DFT results

A Cu substitutional on Pb in Pb₂Bi₂Se₅ (P-3m1, #164) (1/8 substitution) was studied in r²SCAN+rVV10, where its a-axis length equals 4.190 Å, its lattice constant c equals 16.84 Å, its average distance from the impurity site to the 6 nearest atoms equals 2.906 Å and its ΔV_atom/V_atom equals -1.966 %. Within HSE, a (100) slab of K₂TlPO₄ (Imm2, #44) (14.2 Å slab) is found to have a valence band maximum below the vacuum level of 5.94 eV. Within HSE, a (0001) slab of Ta₅W₂ (R-3m, #166) (19.5 Å slab) is found to have a WF of 3.65 eV. Within HSE06+D3(BJ), a neutral C vacancy (next to 2 C) in C3Se2Cl4 (P21/m) (36-atom cell, from the pure elements) (remark: doubtful: it includes the strain energy of another functional's geometry) is found to have a ΔEf of 2.17 eV. Within HSE, a (100) slab of Zr₃Fe (Cmcm, #63) (8.1 Å slab) is found to have a mean density of states in a window of roughly ±0.2 eV centred on EF of 0.685 states/eV per atom, a spin polarization near EF of -9.44 % and a highest spin magnetic moment among all atomic sites of 2.806 μB. MnGa₃ (P4₂/mnm, #136) was studied in HSE, where its net magnetization equals 0.25 Bohr magnetons per atom. The (11-20) surface of α-Ga2O3 (R-3c) (10.0 Å film) was studied in GGA-PBEsol, where its surface energy equals 1.55 J/m². A neutral Ge-on-Si antisite in La2Fe2GeSi (P4mm) (24-atom cell) was studied in PBEsol+DMFT, where its max. long-lived d moment (PM state) equals 0.417 μB and its maximum equal-time d-shell moment equals 1.811 μB.